Calculated properties

r²SCAN+rVV10 predicts that rock-salt MgO with 2 Ba for Mg in 16 formula units (one quasi-random cell, stress-free) (remark: not checked against measurements; the rock-salt cell is partly reconstructed) has an energy relative to 0.875 rock-salt MgO + 0.125 rock-salt BaO of 437.9 meV per formula unit.